Computed values

Formula  Case  Theory  Remark  E⊥ in the film (normal to the film plane, negative if opposing P) [MV/cm]
short-circuited Ag/BaTiO3/Ag heterostructure (tetragonal P4mm film, all layers (001)-oriented)  N = 17 cation planes, TiO2-ended film, epitaxially strained fcc Ag electrodes, abrupt interfaces, one polar domain  PBEsol in Quantum ESPRESSO on r2SCAN+rVV10 geometries  not checked against measurements; sensitive to the k-mesh; sensitive to spin; carriers spilled into the film in r2SCAN+rVV10, so barriers and fields reflect a pinned band edge, not the interface  -0.3
a shorted capacitor of polar (Pca21) ZrO2 (111) between Ru(0001) electrodes  6 cation planes thick, hcp Ru strained to fit the film, abrupt single-domain model, polarization counted from cubic fluorite, with 1/2 F added for each outermost cation at its top interface, polarized away from the top interface  r2SCAN+rVV10  not checked against measurements  1.5